Calculated properties

Within rev-vdW-DF2, Si<sub>2</sub>H<sub>6</sub> on Si-terminated tetragonal WSi<sub>2</sub>(112) with 4.8 CH<sub>3</sub> nm⁻² preadsorbed (slab area 1.24 × 10⁻¹⁴ cm² per cell) is found to have a longest Si-H bond length within the adsorbate of 1.50 Å and a Si-Si bond length within the adsorbate of 2.35 Å. Within rev-vdW-DF2, cyclo[C(CH<sub>3</sub>)(SiH<sub>3</sub>)CHCHCHCH]* on Si-terminated HfSi(210) (b < c < a setting) is found to have a longest Si-H bond length within the adsorbate of 1.66 Å. Si<sub>2</sub>H<sub>6</sub>/C54-TiSi<sub>2</sub>(111) (Si termination, F precoverage 15.4 nm⁻²) (slab area 1.36 × 10⁻¹⁴ cm² per cell) was studied in rev-vdW-DF2 (remark: the surface itself rearranges; the layer rearranges into a lower form than its reference; it may split as it lands; the layer has a lower arrangement that the search missed; may include a further rebuilding of the surface), where its longest Si-H bond length within the adsorbate equals 1.50 Å and its Si-Si bond length within the adsorbate equals 2.35 Å.